Zr₂InN(0001) (P6₃/mmc) on a CaO(100) (Fm3̄m) substrate by r2SCAN+rVV10 (remark: this method failed a lab check: work of separation) => work of separation (WoS) 0.812 J m-2
Fm-3m Au(111) on P63mc AlN(10-10) by r2SCAN+rVV10 (remark: this method failed a lab check: work of separation) => work of separation (WoS) 1.86 J m-2